Computed values

Task: estimate the transition-state theory on ωB97M-V//r2SCAN+rVV10 result for the reaction O-H* + HfI4 → O-HfI3* + HI at a full inhibitor layer of trimethoxy(propyl)silane (bound by Si(nPr)(OMe)3 + H* → SiC5H13O2* + CH4O; 2.5 per nm²) on amorphous HfO2 surface with an OH density of 6.7 nm⁻² (surface cell area 1.19 nm², p = 10 Pa) (remark: not checked against measurements; one patch of a glass that a learned potential made; the separated products may be too high; with estimated vibrations).
Answer: Arrhenius desorption energy E_des of the gaseous product, T = 250 °C 0.34 eV and log10 k_des (k_des in s⁻¹) for the gaseous product at 250 °C 12.2

Task: estimate the r2SCAN-D4/SMD//B3LYP-D4 result for the aqueous cleavage of the Ge-Si bond of GeH(GeH3)(SiH3)-SiH3 (a cluster model of SiGe) by water (3 further explicit waters, in pure water, direct path with no adduct) (remark: this method missed its lab check; ωB97M-V's barriers for Ge and SiGe are far above those from measured etch rates).
Answer: Gibbs free energy of activation ΔG‡ at 25 °C for the greatest climb from the reactants or any previously reached minimum 200.6 kJ mol⁻¹ and log10(k_Eyring/s⁻¹) per bond at 25 °C in pure water -22.3